[r²SCAN on HSE06 geometries] monoclinic ZrO2, point defect Tc_Zr, charge +2, spin 1/2, about C1 symmetry, nucleus: O with 1 Tc at 2.15 Å, 3 Zr at 2.18 to 2.31 Å and 2 O at 2.38 to 2.44 Å, 2.15 Å from the atom with the most spin: ¹⁷O nuclear quadrupole coupling e²Qq/h = -3.90 MHz, Voronoi spin population of the atom = -0.003 electrons
[r²SCAN on HSE06 geometries] HfO2 (space group Pca21), La on Hf's site next to interstitial H, charge +1, spin 1/2, about C1 symmetry, nucleus: O with 1 O at 2.07 Å, 2 Hf at 2.09 to 2.11 Å and 1 La at 2.30 Å, with the most spin (remark: a lower, rearranged state exists; the electron may be partly the host's own): ¹⁷O nuclear quadrupole coupling e²Qq/h = -7.86 MHz, Voronoi spin population of the atom = 0.485 electrons
[r²SCAN on HSE06 geometries] sapphire (Al2O3), (Ge_Al–Ge_Al) defect complex, charge +1, spin 1/2, about C3 symmetry, nucleus: O with 3 Al at 1.85 to 2.00 Å and 1 Ge at 1.89 Å, 1.89 Å from the atom with the most spin, mean of 3 alike (remark: this charge is never the stable one; the sign means little, as η is near 1): ¹⁷O nuclear quadrupole coupling e²Qq/h = 2.71 MHz